Formula  Symmetry  Case  Theory  Remark  Result
amorphous indium zinc oxide with an atomic In:Zn ratio of 1:1  -  O atom (bonded to 4 In; 3.14 Å from the defect) at interstitial H (charge -1; as a hydroxyl; nearest metals Zn at 2.7 Å, In at 2.7 Å, In at 2.8 Å, Zn at 2.8 Å and In at 3.0 Å)  r²SCAN  not checked against measurements; a learned potential made the glass; it may ionize in a larger cell; metals trap two of the electrons, and in HSE06 such forms are almost never as stable as charge +1; includes a lasting rearrangement of the glass; without the cell's charged background, about 0.2 eV higher per unit of positive charge; with the core hole its sign may differ  ΔE_B(O 1s, initial state) with respect to the pristine-film O average 0.03 eV; ΔE_B(O 1s, initial state) with respect to the same site in the defect-free cell 0.14 eV
reaction Al(C2H5)2(dmap)* → Al(C2H5)2* + dmap* on Al-terminated θ-CuAl2(001)  -  dmap: 1-dimethylamino-2-propoxide  harmonic transition-state theory on r²SCAN+rVV10//rev-vdW-DF2  the same calculation in rev-vdW-DF2 missed its lab check on barriers; the barrier may be too low, as DFT didn't follow the whole path; the barrier may be far too high, as the path may not begin at the reactant's lowest pose; an earlier saddle may be higher  log₁₀ of the forward rate constant k_f (s⁻¹) at 200 °C -1.8; log₁₀ of the forward rate constant k_f (s⁻¹) at 300 °C 0.8; log₁₀ of the forward rate constant k_f (s⁻¹) at 400 °C 2.6; log10 of the reverse rate constant in s⁻¹ at 300 °C, per site at unit coverages 0.4; log10 of the reactive sticking coefficient at 300 °C -1.7
dried amorphous SiO2 substrate with exposed, strained silicon sites and 1.4 × 10¹⁴ free OH groups per cm²  -  O atom (bonded to 2 H, and to Si of the surface; donating an H bond to O) of intact adsorbed H2O, surface concentration Γ = 0.69 nm⁻²  HSE06 ΔSCF on r²SCAN+rVV10 geometries  its lab check passed, but had no case like this; one small patch, and a learned potential made the glass; the surface is metastable, as it has a lower form; at best metastable, as a reacted form is lower  O 1s core-level binding energy (CLBE, from the surface's pre-adsorption vacuum level, aligned to one measured peak) 541.68 eV; O 1s CLS relative to the substrate component 3.52 eV
unsupported (111) nanosheet comprising 3 cationic layers of orthorhombic Pca21-Hf0.5Zr0.5O2  -  spontaneous polarization along c, Hf/Zr/Hf/Zr plane sequence, 1 OH⁻/45 Å² added to the + face, 1 H⁺/45 Å² to the − face  r²SCAN+rVV10  not checked against measurements  mean M–(μ_2-O) bond distance on the face with positive bound charge 2.02 angstrom; mean net Bader charge of O coordinated to 2 metal atoms at the positive polar face -1.28 e; mean M–(μ_3-O) bond distance on the face with positive bound charge 2.17 angstrom; mean net Bader charge of O coordinated to 3 metal atoms at the positive polar face -1.33 e; mean M–(μ_4-O) bond distance on the face with positive bound charge 2.19 angstrom; mean net Bader charge of O coordinated to 4 metal atoms at the positive polar face -1.35 e
monoclinic HfO2  P2_1/c  rhenium atom occupying a hafnium lattice site, total spin moment of 0 μB in the -3 charge state and 1 μB in the -4 charge state, with a metastable structure in the -3 charge state  HSE  one charge is never the lowest (negative U); a lower electronic state was found  (3−/4−) charge transition level above the VBM 4.31 eV; (3−/4−) charge transition level below the CBM 1.41 eV
surface reaction CH3CH2OH_ads → CH2CH2OH_ads + H_ads on single-crystal Co(0001)  -  -  r²SCAN+rVV10//rev-vdW-DF2  not checked against measurements  reaction energy with each species adsorbed separately 0.03 eV
PCl3 on the 0.25 ML fcc-O (2×2) precovered Ir(111) surface  -  molecular adsorption, coverage 0.98 nm⁻²  r²SCAN+rVV10  at best metastable, as a reacted form is lower in r2SCAN+rVV10  shortest P(adsorbate)-Ir(surface) bond length 2.18 angstrom; largest P-Cl bond length change upon adsorption -0.021 angstrom
a-InGaZnO4  -  O atom (bonded to 1 Ga and 3 Zn; 3.25 Å from the defect) at interstitial H (charge -1; as a hydroxyl; nearest metals Zn at 2.5 Å, Ga at 2.7 Å, Zn at 2.7 Å, In at 2.8 Å and Zn at 2.8 Å)  r²SCAN  not checked against measurements; a learned potential made the glass; metals trap two of the electrons, and in HSE06 such forms are almost never as stable as charge +1; includes a lasting rearrangement of the glass; without the cell's charged background, about 0.2 eV higher per unit of positive charge; with the core hole its sign may differ  ΔE_B(O 1s, initial state) with respect to the pristine-film O average 0.61 eV; ΔE_B(O 1s, initial state) with respect to the same site in the defect-free cell 0.37 eV
scission by HF(aq) with H3PO4(aq) of the Si–N bond in the Si(NHSiH3)2F-NHSiH3 cluster model of SiN_x  -  1 M pre-complexed etchant, +3 explicit H2O, associative route  ωB97M-V/SMD//B3LYP-D4  this method missed its lab check; ωB97M-V's Si-N barriers are far below those from measured etch rates  Gibbs free energy barrier at 25 °C (largest rise from the reactants or any preceding minimum, including off-path minima) 73.6 kJ mol⁻¹; log10 of the Eyring rate constant per bond (s⁻¹) at 25 °C and 1 M preassociated etchant -0.1
wurtzite-type ZnO with magnesium substituted on 16.7% of the cation sites  -  (0001) film, -1% biaxial strain, one Zn40Mg8O48 SQS  r²SCAN+rVV10  not checked against measurements  low-frequency dielectric constant for E ⊥ c, clamped cell 7.79; ε_zz (static, z ∥ c) at constant strain 8.56
5-atom antimony cluster supported on bare β-Mo2N(001)  -  lowest-energy structure lying parallel to the surface  GGA-PBEsol  -  minimum intra-cluster Sb-Sb bond length 3.33 angstrom; nearest-neighbor distance to a surface N atom 2.36 angstrom; net Bader charge of the cluster -0.50 e; total Hirshfeld spin moment of the cluster 0.0 Bohr magnetons; E_adh (vs. isolated cluster at its as-adsorbed geometry, positive if bound) 15.89 eV
Mo3Al  Pm-3n  fluorine trapped by the aluminum vacancy, F at a site neighboring 5 Mo  r²SCAN  rough, from a coarse k-mesh  defect relaxation volume -0.4 Å³
layered hexagonal (held flat) GaN with Y on 33.3% of the cation sites  -  clamped to the wurtzite phase's (0001) plane at +1% biaxial strain, one quasi-random Ga32Y16N48 cell  r²SCAN+rVV10  -  average effective coordination number of Ga 3.3; mean bond length at Ga sites 1.914 angstrom; average effective coordination number of Y 4.3; mean bond length at Y sites 2.222 angstrom; average effective coordination number of N 3.0; mean bond length at N sites 1.963 angstrom
hydrogenated amorphous silicon carbide (a-SiC:H, 42 at.% H, Si40C44H60 cell)  -  reaction Si-CH3 + HF → Si-F + CH4 of one molecule with one Si-CH3 bond, at one 1.88 Å bond picked as typical, with the attacked Si bonded to 4 C, and the leaving C to 3 H and 1 Si at angles of 106°, 108° and 120° to the bond, in the product  r²SCAN+rVV10  the glass is a bond-switching model  q_Bader(attacked Si) 2.93 e; net Bader charge on the reacting molecule's F -0.87 e
O vacancy with extra NH, near the a-HfO2/a-In2O3 interface  -  within non-crystalline In2O3, 6.5 Å from interface no. 1  HSE  one site in one model; the passivant doesn't stay bonded at the defect; this method missed its lab check  a_iso (14N, atom with the most spin, q = +1) 28.2 MHz
the gas-phase reaction PtF4 → PtF3 + F  -  -  ωB97M-V//PBE0-D3(BJ)  not checked against measurements; spin-orbit coupling is treated only roughly  BDE_298 269.2 kJ mol⁻¹; Δ_rG (298 K, 1 bar) 224 kJ mol⁻¹; Δ_rG (500 K, 1 bar) 194 kJ mol⁻¹; Δ_rG (700 K, 1 bar) 164 kJ mol⁻¹
Ge-substituted Pca2₁ Hf0.5Zr0.5O2, 6.25% of cation sites  -  (001) film, +2% biaxial strain, one Hf15Zr15Ge2O64 SQS  r²SCAN+rVV10  not checked against measurements  a lattice parameter 5.383 angstrom; b-axis lattice parameter 5.118 angstrom; c-axis lattice parameter 4.997 angstrom
gas-phase reaction MoO2Cl2 + SiH4 → MoO2HCl + SiH3Cl  -  -  transition-state theory on ωB97M(2)//PBE0-D3(BJ)  not checked against measurements  log10 of the effective first-order rate constant in s⁻¹ for 100 Pa of coreactant at 200 °C -9.2; log10 of the effective first-order rate constant in s⁻¹ for 100 Pa of coreactant at 300 °C -7.1; log10 of the effective first-order rate constant in s⁻¹ for 100 Pa of coreactant at 400 °C -5.6
aqueous cleavage of the Si-O bond of SiH(SiH3)2-OH (a cluster model of silicon) by F⁻  -  with 3 extra explicit water molecules and 1 M etchant, via an associative route  PBE0-D3(BJ)/SMD//B3LYP-D4  this method missed its lab check  maximum Gibbs energy rise from the reactants or any minimum to a later transition state at 25 °C 84.2 kJ mol⁻¹; log10(k_Eyring/s⁻¹) per bond at 25 °C with 1 mol/L etchant -2.0
AlN(0001), with three F for every four top Al atoms  -  etch step *AlF + HF(g) → *AlF-F + H (on 1 N) (HF splitting its H-F bond), site with four N–Al bonds (1.91, 1.91, 1.91, 1.91 Å) on one N in the starting structure, 1.00 nm² per cell  HSE06-D3(BJ)//r²SCAN+rVV10  one edge is a state of the slab's back; the polar slab has an unscreened field; the saddle covers only a later part of the step  calculated electronic band gap of the thin slab in the transition structure, with surface states included 3.90 eV
Zn2SnO4  P4_122  calcium atom occupying a tin lattice site  r²SCAN  -  unpaired-electron count n_unp at a net charge of -1 1; unpaired-electron count n_unp at a net charge of -2 0.0; on-site magnetic moment of Ca in the -1 charge state, integrated over the PAW sphere -0.01 Bohr magnetons
bare Cu(111)  -  reaction Ru(EtCp)2 → C14H17Ru* + H* (by C-H scission; Ru(EtCp)2 = bis(ethylcyclopentadienyl)ruthenium) at a full inhibitor layer of trichloro(propyl)silane (bound by Si(nPr)Cl3 → SiC3H7Cl2* + Cl*; 2.0 per nm²), less one molecule per cell,, 1.48 nm² cell  r²SCAN+rVV10  an unconfirmed saddle; the inhibitors move aside, over an unknown barrier  Bader charge of the reacting Cu atom at the transition state 0.20 e; Bader charge of the reacting C atom at the transition state -0.32 e; Bader charge of the reacting H atom at the transition state -0.10 e
elementary step N2H4* → NH2NH* + H* on NH-covered Rh(111) with 4.0 preadsorbed NH per nm²  -  1.01 nm² of surface per periodic cell  rev-vdW-DF2  -  length of the breaking N-H bond in the transition state 1.53 angstrom; magnitude of the imaginary vibrational wavenumber at the saddle point, slab kept rigid 812 cm^-1; q_Bader(ads) at the TS -0.02 e; ZPVE correction to the forward barrier height -0.21 eV
diamond cubic Si  Fd-3m  C on Si's site next to interstitial N, charge 0, spin 1/2, about C1 symmetry, nucleus: N with 3 Si at 1.73 to 1.79 Å, part of the defect, 1.73 Å from the atom with the most spin  DD-PBE0 on HSE06 geometries  -  ¹⁴N isotropic hyperfine coupling constant 5.77 MHz; nitrogen-14 anisotropic hyperfine parameter (A∥ − a)/2 0.86 MHz; ¹⁴N quadrupole coupling constant e²qQ/h -2.42 MHz; spin density integrated over the atom's Voronoi cell 0.019 electrons
N adsorbed on Ru(0001)  -  weakest-bound of 3 N_ads per cell (5.2 nm⁻²), lowest-energy site, the rest coadsorbed  rev-vdW-DF2  -  greatest distance moved by a host atom under the combined influence of the cell's N atoms 0.05 angstrom; host-lattice strain energy per cell due to all N atoms 0.16 eV
fragmentation of gaseous ZrCl3(NC4H8) into ZrCl3 and NC4H8⁻ upon electron capture  -  ligand: pyrrolidino  ωB97M-V//ωB97X-D3(BJ)  not checked against measurements  E_th (thermochemical, 0 K) 3.29 eV
gaseous OsOF  -  name: fluorooxoosmium  B2GP-PLYP-D3(BJ)//ωB97X-D3(BJ)  not checked against measurements; a ground state's spin is unsure  AIE 9.50 eV
a-InGaZnO (In:Ga:Zn = 1:3:2)  -  O atom (bonded to 1 In, 1 Ga and 1 Zn; 2.83 Å from the defect) at an O vacancy (charge 0; the missing O was bonded to 2 In, 1 Ga and 1 Zn; nearest metals In at 1.8 Å, In at 1.9 Å, Ga at 2.2 Å, Zn at 2.5 Å and Ga at 3.6 Å)  r²SCAN  not checked against measurements; a learned potential made the glass; with the core hole its sign may differ  ΔE_B(O 1s, initial state) with respect to the pristine-film O average -0.26 eV; ΔE_B(O 1s, initial state) with respect to the same site in the defect-free cell -0.04 eV
amorphous indium gallium oxide with an atomic In:Ga ratio of 1:1  -  O atom (bonded to 2 In and 1 Ga at 1.83 to 2.12 Å), defect-free, melt-quenched sample 1  r²SCAN  such values missed their lab check; a learned potential made the glass  ¹⁷O quadrupolar coupling constant C_Q 6.08 MHz; quadrupolar asymmetry 0.36
BaTl2  P6_3/mmc  r2SCAN-optimized geometry  PBEsol + Boltzmann transport with a constant mean free path  the same calculation in r2SCAN missed its lab check; the mean Hall coefficient's sign depends on the scattering that is assumed  ordinary low-field Hall coefficient R_H for B ∥ a at 295 K (negative for electrons) -52.0 ×10⁻¹⁰ m³/C; ordinary part of the weak-field Hall coefficient at 295 K for H//c (R_H < 0 if electron-like) -11.3 ×10⁻¹⁰ m³/C; direction-averaged initial slope dρ_H/dB of the ordinary Hall resistivity at 295 K (negative if electron-like) -38.4 ×10⁻¹⁰ m³/C
reaction CF2I2(g) → CFI2(g) + F(g)  -  -  ωB97M-V//ωB97X-D3(BJ)  not checked against measurements  BDE at 0 K 4.78 eV
MgO in the rock-salt structure with Be occupying 2 of the 16 Mg sites in the cell  -  (111)-oriented film, -2% biaxial epitaxial strain, one SQS supercell, P1 symmetry, a_pc ≤ b_pc ≤ c_pc  GGA-PBEsol  the same calculation in PBEsol on the r2SCAN+rVV10 structure missed its lab check  optical dielectric constant ε_opt (E ∥ a) 3.18; ε^∞_bb 3.18; ε_∞ (E ∥ c) 3.20